First-principles data

Formula, Case, Theory, Remark, A_iso(¹¹⁵In) [MHz], Principal ¹¹⁵In hyperfine coupling constant of least magnitude [MHz], Principal hyperfine parameter A_ii of ¹¹⁵In (second largest in magnitude) [MHz], Principal value of A(¹¹⁵In) with the largest magnitude [MHz]
amorphous InGaZnO4 of low density (5.53 g/cm³), "In atom (neighbours O at 2.07, 2.07, 2.15, 2.16 and 2.29 Å; nearest metal Ga at 2.91 Å; 2.43 Å from the defect) at an O vacancy (charge +1; the missing O was bonded to 3 In; nearest metals In at 2.1 Å, In at 2.3 Å, In at 2.4 Å, Ga at 3.6 Å and Zn at 3.7 Å)", LAK on r2SCAN geometries, not checked against measurements; a learned potential made the glass; the isotropic part lacks core polarization; this form is never the stable one in HSE06, 102, 98.0, 99.0, 111